Task: estimate the GGA-PBEsol result for a neutral copper interstitial (Cu_i) in diamond cubic Sn (pure-element reservoirs, 32-atom supercell) (remark: doubtful).
Answer: E_form 1.25 eV

Task: estimate the PET-OMat-S (machine-learned potential) result for a (100)-oriented surface of GaPSe4 (I-4) (slab thickness = 6.0 Å).
Answer: surface formation energy 0.25 J/m2

Q: What does GGA-PBE give for a (110)-oriented surface of orthorhombic tridymite (SiO2) (C2221) (slab thickness = 4.3 Å) (remark: doubtful: it includes the strain energy of another functional's geometry)?
A: The surface formation energy is 0.55 J/m2.
In experiments on SiO2 (phase not stated), the mean surface energy is 0.307 J/m² (silica).

Q: What does r²SCAN give for a (110)-oriented surface of tantalum telluride (TaTe4) (P4/mcc) (slab thickness = 9.2 Å)?
A: The surface formation energy is 0.16 J/m2.

Task: estimate the RPBE result for substitutional boron on the carbon site (BC) in SiCO4 (C2221) (site fraction 1/4).
Answer: total magnetic moment per cell 0.969 μB and largest atomic spin magnetic moment 0.141 μB

Q: What does optB88-vdW give for a two-dimensional structure of copper chromium bromide (CuCrBr4) (P2/m) (2-layer slab)?
A: The work function is 5.47 eV.

Task: estimate the GGA-PBE result for molybdenum chromium nitride (Mo3CrN4) (P-6m2) (remark: doubtful).
Answer: DOS near EF (about ±0.2 eV) 0.541 states/eV per atom, G_VRH 206.7 GPa, VRH-averaged elastic modulus E 516.9 GPa, elastic constant C11 588.5 GPa, elastic constant C12 200.4 GPa and elastic constant C13 197.2 GPa

Task: estimate the PBE+D3(BJ) result for substitutional silicon on the antimony site (SiSb) in famatinite-type Cu3SbSe4 (site fraction 1/4) (remark: doubtful: it includes the strain energy of another functional's geometry).
Answer: ΔE_sub -0.92 eV

Task: estimate the LDA result for a neutral boron interstitial (B_i) in silver indium tin antimonide (Ag9InSnSb) (P4mm) (pure-element reservoirs, 24-atom supercell) (remark: doubtful: it includes the strain energy of another functional's geometry).
Answer: E_form 1.84 eV

Q: What does GGA-PBEsol give for α-WP2?
A: The DOS near EF (about ±0.2 eV) is 0.269 states/eV per atom.

Task: estimate the PBE+D3(BJ) result for a (11-20)-oriented surface of magnesium zinc oxide (MgZnO2) (R-3m) (slab thickness = 4.6 Å).
Answer: work function 4.24 eV

Q: What does GGA-PBE give for Ba3MgZn2B3O9F3 (R3)?
A: The volume per atom is 14.0 Å³/atom.

Q: What does HSE06@PBE give for a (001)-oriented surface of ST12 Ge (d_slab = 10.5 Å, hydrogen termination)?
A: The calculated energy gap is 1.68 eV.

Q: What does PET-MAD-S 1.6+D3(BJ) (machine-learned potential) give for PbZnSeTe (R3m)?
A: The E_f is -0.40 eV per atom.

Task: estimate the HSE06@PBE result for a two-dimensional structure of W2MoS5Se (Cm) (2-layer slab) (remark: doubtful).
Answer: VBM depth below vacuum 5.65 eV

Q: What does GGA-PBE give for a (100)-oriented surface of Nb-Mo compound NbMo2 (Fmmm) (slab thickness = 4.8 Å)?
A: The work function is 3.67 eV.